First-principles data

Crystal & System & Functional & Remark & Result \\
\hline
Si-Si bond cleavage in SiH$_2$(OH)-SiH$_3$ (a cluster model of silicon) by OH⁻ in aqueous solution & plus 3 explicit H2O, etchant conc. 1 M, proceeding associatively & PBE0-D3(BJ)/SMD//B3LYP-D4 & this method missed its lab check & free energy of the pre-reaction complex with respect to the isolated reactants at 25 °C -10.8 kJ mol⁻¹; relative Gibbs energy of TS1 (Si-O formation, 25 °C, separated reactants taken as zero) 42.2 kJ mol⁻¹; Gibbs free energy of the first intermediate (adduct) relative to the separated reactants at 25 °C 17.2 kJ mol⁻¹; Gibbs free energy of TS2 (Si–Si bond cleavage) relative to the separated reactants at 25 °C 25.0 kJ mol⁻¹; Gibbs energy of the 2nd intermediate with respect to the infinitely separated reactants at 25 °C (bond ruptured, new group attached to the centre) -7.9 kJ mol⁻¹; ΔG(TS3, H transfer) vs. separated reactants at 25 °C -9.2 kJ mol⁻¹ \\
aqueous cleavage of the Sn-O bond of Sn(CH3)(OH)2-OSn(OH)2CH3 (a cluster model of a tin-oxo resist) by water (helped by NH3) & 3 additional explicit water molecules, 1 M etchant, hydrolysis & ωB97M-V/C-PCM//B3LYP-D4 & this method missed its lab check; includes the metal's uptake of water; the metal may hold too few waters; forms with a further bridge, which can be much lower, were left out & free energy of the pre-reaction complex with respect to the isolated reactants at 25 °C -25.7 kJ mol⁻¹; Gibbs free energy change from the separated reactants to the product complex at 25 °C -17.3 kJ mol⁻¹ \\
aqueous cleavage of the Ge-H bond of GeH(GeH3)2-H (a cluster model of germanium) by F⁻ with NH4⁺ & 3 additional explicit water molecules, 1 M preassociated etchant, direct pathway without adduct formation & PBE0-D3(BJ)/SMD//B3LYP-D4 & this method missed its lab check & free energy of the pre-reaction complex with respect to the isolated reactants at 25 °C 24.1 kJ mol⁻¹; activation free energy ΔG‡ for Ge–H scission with Ge–F bond formation and H transfer at 25 °C (referenced to infinitely separated reactants) 141.6 kJ mol⁻¹; Gibbs free energy change from the separated reactants to the product complex at 25 °C 56.3 kJ mol⁻¹ \\
[In(OH)$_3$-OSi(OH)$_3$]⁻ + OH⁻ reaction (In–O bond cleavage, aqueous, cluster model of In silicate) & 3 additional explicit water molecules, 1 M etchant, hydrolysis & ωB97M-V/SMD//B3LYP-D4 & this method missed its lab check; continuum solvation is poor at so high a charge; includes the metal's uptake of water; the metal may hold too few waters; forms with a further bridge, which can be much lower, were left out & free energy of the pre-reaction complex with respect to the isolated reactants at 25 °C -12.5 kJ mol⁻¹; G(TS) − ΣG(isolated reactants) for In–O bond cleavage at 25 °C 21.4 kJ mol⁻¹; Gibbs free energy change from the separated reactants to the product complex at 25 °C 11.2 kJ mol⁻¹ \\